First-principles data

- rhombohedral RbAuICl in R3m: G0W0+BSE exciton binding energy (lowest direct state) 2.287 eV, lowest optically allowed excitonic transition energy 5.631 eV, refractive index at 589 nm including excitonic effects 1.649
- monoclinic Ta2O5 (tantala) in C2/m, -2% biaxial strain in the (100) plane: HSE06+BSE exciton binding energy (lowest direct state) 0.743 eV, lowest optically allowed excitonic transition energy 3.633 eV, refractive index at 589 nm including excitonic effects 2.176 [observed: unstrained Ta2O5 (phase not stated): refractive index = 2.28 (at 400 nm)]
- trigonal Ba3SrNb2O9 in P-3m1, -1.2% biaxial strain in the (0001) plane: HSE06+BSE exciton binding energy (lowest direct state) 0.740 eV, lowest optically allowed excitonic transition energy 4.008 eV, refractive index at 589 nm including excitonic effects 2.199
- RbKMgCl4 in I4mm: HSE06+BSE exciton binding energy (lowest direct state) 1.186 eV, lowest optically allowed excitonic transition energy 5.297 eV, refractive index at 589 nm including excitonic effects 1.753